PBEsol predicts that Cs2 N4 Ti1 W1 [I4̄] has a mean clamped-ion dielectric constant of 7.618 and a n∞ (orientational average) of 2.760.

HSE06 predicts that ordered CaCd₀.₅Zn₀.₅Se₂ [Amm2] has a calculated electronic band gap of 2.50 eV.

PBEsol predicts that scheelite-type KTcO4 [I41/a] (-0.8% biaxial strain in the (001) plane) (remark: without LO-TO splitting) has a top zone-centre optical mode of 923 cm⁻¹.

LAK gives Cs1 Fr1 Na1 Sb1 [P3̄m1] (remark: doubtful: it includes the strain energy of another functional's geometry) a formation energy of -0.46 eV atom⁻¹.